Calculated properties

r2SCAN meta-GGA predicts that tantalum substituted for silicon at the (114)[1-10] symmetrical tilt grain boundary in C11b-structured WSi2 (one solute atom per 0.82 nm²) (remark: not checked against measurements; the fracture surfaces are metastable) has a Rice-Wang embrittlement energy per solute atom, signed negative for embrittlers and positive for cohesion enhancers, solute at its lowest-energy site on either fracture surface of -0.36 eV, a W_sep(segregated) − W_sep(clean), solute at the lowest-energy site on either fracture surface of -0.07 J/m2 and a solute segregation energy to the free surface of WSi2, substitutional bulk reference, most favourable site on either fracture surface (negative favours segregation) of -2.47 eV.
DFT (PBEsol) gives Mn at the Σ7 (321)[-111] symmetric tilt grain boundary in bcc Mo (one solute atom per 0.93 nm²) (remark: only its sign in r2SCAN was checked against measurements) a Rice-Wang embrittlement energy per solute atom, signed negative for embrittlers and positive for cohesion enhancers, solute at its lowest-energy site on either fracture surface of 0.31 eV.
RPBE predicts that substitutional Zn on the Al sublattice at the Σ5 (310)/[001] STGB in θ-CuAl2 (one solute atom per 0.91 nm²) (remark: not checked against measurements) has a Rice-Wang embrittlement energy per solute atom, signed negative for embrittlers and positive for cohesion enhancers, solute at its lowest-energy site on either fracture surface of -0.24 eV.
DFT (PBEsol) gives substitutional Ti on W sites at the WSi2(110)/TaN(0001) interface (tetragonal WSi2, Ta-terminated WC-type TaN) (one solute atom per 0.71 nm², matched at 4:9 surface cells, rotated by 0.2°, TaN strained by 3.1% and 2.3%) (remark: the same calculation in r2SCAN missed its lab check; an idealized interface, with no sites tried inside the TaN; the conductor would break within itself first) a free-surface minus interface segregation energy per solute atom (Rice-Wang, negative = embrittling), with the solute on the TaN fracture surface of 1.69 eV.
DFT (PBEsol) predicts that substitutional Mo_Al at the coincidence boundary between NiAl (110) and N-terminated wz-AlN (000-1) (one solute atom per 0.93 nm², matched at 8:11 surface cells, rotated by 12.4°, AlN strained by 3.7% and -2.7%) (remark: the same calculation in r2SCAN missed its lab check; an idealized interface, with no sites tried inside the AlN; the conductor would break within itself first) has a free-surface minus interface segregation energy per solute atom (Rice-Wang, negative = embrittling), with the solute on the NiAl fracture surface of -0.10 eV.
r2SCAN meta-GGA gives Be at the Cu/TiN coincidence phase boundary with (111) planes facing each other and N-terminated TiN (one solute atom per 0.66 nm², matched at 4:3 surface cells, rotated by 30°, TiN strained by -2.4% and -2.4%) (remark: this method missed its lab check; an idealized interface, with no sites tried inside the TiN) a free-surface minus interface segregation energy per solute atom (Rice-Wang, negative = embrittling), with the solute on the TiN fracture surface of -1.78 eV and a change in Griffith work of interfacial separation due to the solute, per unit area, solute on the TiN free surface after cleavage of -0.43 J/m2.
RPBE predicts that Mg_Al at the Σ11 (113)[1-10] symmetric tilt boundary in L1_2-ordered Al3Sc (one solute atom per 1.11 nm²) (remark: not checked against measurements) has a Rice-Wang embrittlement energy per solute atom, signed negative for embrittlers and positive for cohesion enhancers, solute not redistributed after cleavage of 0.33 eV.
DFT (PBEsol) predicts that Si in fcc Al at the Σ = 11 symmetric tilt boundary, GB plane (332), rotation axis [1-10] (one solute atom per 1.12 nm²) (remark: only its sign in r2SCAN was checked against measurements) has a Rice-Wang embrittlement energy per solute atom, signed negative for embrittlers and positive for cohesion enhancers, solute at its lowest-energy site on either fracture surface of -0.05 eV.
DFT (PBEsol) predicts that substitutional Co on Ni sites at the NiAl(110)/TaN(0001) interface (WC-type TaN, Ta-terminated) (one solute atom per 1.51 nm², matched at 13:20 surface cells, rotated by 16.1°, TaN strained by 1.5% and -0.6%) (remark: the same calculation in r2SCAN missed its lab check; an idealized interface, with no sites tried inside the TaN; the conductor would break within itself first) has a free-surface minus interface segregation energy per solute atom (Rice-Wang, negative = embrittling), with the solute on the NiAl fracture surface of 0.02 eV.
RPBE gives Ag at the coincidence interface of Ir(111) with β-Si3N4(0001) (one solute atom per 1.60 nm², matched at 25:3 surface cells, rotated by 30°, Si3N4 strained by 3.2% and 3.2%) (remark: the same calculation in r2SCAN missed its lab check; an idealized interface, with no sites tried inside the Si3N4; the fracture surfaces are metastable; includes a transfer of charge that parted faces wouldn't have) a free-surface minus interface segregation energy per solute atom (Rice-Wang, negative = embrittling), with the solute on the Si3N4 fracture surface of 0.51 eV.
RPBE+D4 gives Ti dopant at the coincidence-site-lattice interface between Cu(111) and two stacked graphene sheets (one solute atom per 0.66 nm², matched at 12:13 surface cells, rotated by 16.1°, graphene strained by -1.5% and -1.5%) (remark: the same calculation in r2SCAN missed its lab check; an idealized interface, with no sites tried inside the graphene; its dispersion energy is unsure; its electronic state is unsure) a Rice-Wang strengthening energy per solute atom (negative if embrittling) with the solute on the graphene fracture surface of 3.64 eV.
r2SCAN meta-GGA predicts that Ni substituting for Cu at the coincidence interface of Al-terminated θ-CuAl2(001) with Ta-terminated WC-type TaN(0001) (one solute atom per 1.08 nm², matched at 3:15 surface cells, rotated by 15°, TaN strained by 0.1% and -3.7%) (remark: this method missed its lab check; an idealized interface, with no sites tried inside the TaN; the host has moments that may be an artifact; the conductor would break within itself first; the fracture surfaces are metastable) has a free-surface minus interface segregation energy per solute atom (Rice-Wang, negative = embrittling), with the solute on the CuAl2 fracture surface of 0.14 eV and a change in Griffith work of interfacial separation due to the solute, per unit area, solute on the CuAl2 free surface after cleavage of 0.02 J/m2.